First-principles data

[r2SCAN+rVV10] F-43m BN(110)/Fm-3m Au(110) stack (remark: this method missed its lab check): static permittivity of the film along the normal = 7.14
[r2SCAN+rVV10] Pnma SrZrO3(001)/Fm-3m Ni(110) stack (remark: it rests on a soft mode; this method missed its lab check): static permittivity of the film along the normal = 31.7
[r2SCAN+rVV10] P6_3mc AlN(10-10)/Im-3m Mo(110) stack (remark: this method missed its lab check): static permittivity of the film along the normal = 7.88
[r2SCAN+rVV10] I4_1/amd HfSiO4(101)/Fm-3m CoSi2(110) stack (remark: this method missed its lab check): static permittivity of the film along the normal = 11.6